At the transition-state theory on optB88-vdW//r2SCAN+rVV10 (no better than guessing on published processes) level, the initial uptake of tetrakis(tert-butoxo)hafnium after the inhibitor bis(dimethylamino)dimethylsilane (100 Pa; a full layer wherever it stays) on bare ruthenium(0001) versus amorphous HfO2, OH coverage 6.7 nm⁻² (gas-phase precursor at a pressure of 10 Pa) (remark: r2SCAN+rVV10 missed its lab check on sticking probabilities; first steps on ideal surfaces, not a film's selectivity; one patch of a glass that a learned potential made; the limits are for a further step that takes 1 s or no time; this approach missed its lab check on selectivity; uptake on HfO2 is rough; uptake on Ru(0001) may be too high) shows a lower limit of log10 of the uptake rate on Ru(0001) over that on HfO2 (150 °C) of -19.1 and a upper limit of log10 of the uptake rate on Ru(0001) over that on HfO2 (150 °C) of -9.0.